Computed values

IrCu (P-6m2) by PBE => elastic-constant Debye temperature TD 331.2 K
orthorhombic Ga4PAs2Sb (Pmm2, orthorhombic) by GFN1-xTB (tight binding) => elastic-constant Debye temperature TD 281.2 K
monoclinic tellurium (Te) (C2/m, monoclinic) by PBE+D3(BJ) => elastic-constant Debye temperature TD 132.6 K; vs experiment: Te (P3121): Debye temperature = 153 K (low-temperature value)
orthorhombic In6P2AsSb3 (Pmm2, orthorhombic) by r2SCAN => elastic-constant Debye temperature TD 232.4 K